DFT results

[r²SCAN] Ni4La5 in #12: plasma frequency ω_p = 2.70 eV, rms Fermi velocity ⟨v_F²⟩^(1/2) = 2.68 ×10⁵ m/s, product of electrical resistivity ρ and carrier mean free path λ = 19.5 ×10⁻¹⁶ Ω m², minimum plasma frequency = 2.33 eV, ħω_p (max) = 3.11 eV, resistivity–mean free path product along the best axis = 14.6 ×10⁻¹⁶ Ω m²
[r²SCAN] ScMgAg in P-62m: plasma frequency ω_p = 3.82 eV, rms Fermi velocity ⟨v_F²⟩^(1/2) = 3.70 ×10⁵ m/s, product of electrical resistivity ρ and carrier mean free path λ = 13.9 ×10⁻¹⁶ Ω m², minimum plasma frequency = 3.27 eV, ħω_p (max) = 4.72 eV, resistivity–mean free path product along the best axis = 8.77 ×10⁻¹⁶ Ω m²
[r²SCAN] Ni4MgCa2P3 in #115: plasma frequency ω_p = 3.91 eV, rms Fermi velocity ⟨v_F²⟩^(1/2) = 4.06 ×10⁵ m/s, product of electrical resistivity ρ and carrier mean free path λ = 13.6 ×10⁻¹⁶ Ω m², minimum plasma frequency = 3.86 eV, ħω_p (max) = 3.94 eV, resistivity–mean free path product along the best axis = 12.7 ×10⁻¹⁶ Ω m²
[r²SCAN] AlNb3N in #63: plasma frequency ω_p = 3.93 eV, rms Fermi velocity ⟨v_F²⟩^(1/2) = 4.33 ×10⁵ m/s, product of electrical resistivity ρ and carrier mean free path λ = 15.1 ×10⁻¹⁶ Ω m², minimum plasma frequency = 3.10 eV, ħω_p (max) = 5.06 eV, resistivity–mean free path product along the best axis = 9.59 ×10⁻¹⁶ Ω m²